Computed values

When the intermetallic Ti₂NbCo₃ (001) surface in Imma, No. 74 (5.9 Å thick layer) is calculated with DFT (r2SCAN), the average nearest-neighbor distance ⟨dNN⟩ is 2.519 Å, the film thickness t from the outermost nuclear positions is 4.239 Å and the closest atom–atom distance is 2.408 Å.

We ran DFT-PBEsol on the intermetallic MnFe₂Al₃ (101) surface in P4/mmm, No. 123 (8.1 Å thick layer) and found that its average nearest-neighbor distance ⟨dNN⟩ is 2.438 Å, its film thickness t from the outermost nuclear positions is 7.190 Å and its closest atom–atom distance is 2.394 Å.

When a sheet of BSe in R3m (4 layers) is calculated with HSE06+D3, the average nearest-neighbor distance ⟨dNN⟩ is 1.893 Å, the separation of the outermost nuclei along the surface normal is 25.58 Å and the mean interlayer distance is 7.340 Å.

When the (110) surface of BaY2Ag3 in P4/mmm (10.5 Å film) is calculated with DFT (r2SCAN), the average nearest-neighbor distance ⟨dNN⟩ is 3.053 Å, the film thickness t from the outermost nuclear positions is 8.967 Å and the closest atom–atom distance is 2.927 Å.

We ran DFT-PBEsol on a film, in (110) orientation, of intermetallic MgCu₅ (~10 Å thick ({311} of the parent cubic lattice), outermost Cu replaced by Ag) and found that its average nearest-neighbor distance ⟨dNN⟩ is 2.492 Å, its separation of the outermost nuclei along the surface normal is 9.531 Å and its first-neighbor distance from a substitutional site to the film's host atoms is 2.520 Å.

When the intermetallic Mg₄Sc₅Ni (110) surface in P4/mmm, No. 123 (9.0 Å thick layer) is calculated with DFT (r2SCAN), the average nearest-neighbor distance ⟨dNN⟩ is 2.953 Å, the film thickness t from the outermost nuclear positions is 6.785 Å and the closest atom–atom distance is 2.486 Å.

When the hexagonal vanadium disilicide (112̄0) surface (9.8 Å thick layer) is calculated with DFT (r2SCAN), the average nearest-neighbor distance ⟨dNN⟩ is 2.455 Å, the film thickness t from the outermost nuclear positions is 8.997 Å and the closest atom–atom distance is 2.396 Å.

We ran DFT (r2SCAN) on the intermetallic HfCu₂ (110) surface in I4/mmm, No. 139 (11.5 Å thick layer) and found that its average nearest-neighbor distance ⟨dNN⟩ is 2.615 Å, its film thickness t from the outermost nuclear positions is 9.327 Å and its closest atom–atom distance is 2.572 Å.